Computed values

LiNbO2 (space group P63/mmc) (-3% uniaxial strain along [1-100]) was studied in r²SCAN, where its mh* (harmonic average over directions) equals 0.698 m_0, its E(ε) − E(0) equals 12.22 meV atom⁻¹ and its uniaxial stress σ (positive in tension) equals -13.54 GPa. Be2BO3H (space group R-3c) was studied in DFT-LDA, where its mh* (harmonic average over directions) equals 1.408 m_0. C13H17F2N5O2Pt (space group P-1) was studied in rVV10 (remark: doubtful), where its mh* (harmonic average over directions) equals 0.934 m_0. TiSnSe4O12 (space group P-1) was studied in LAK (remark: doubtful), where its mh* (harmonic average over directions) equals 2.440 m_0.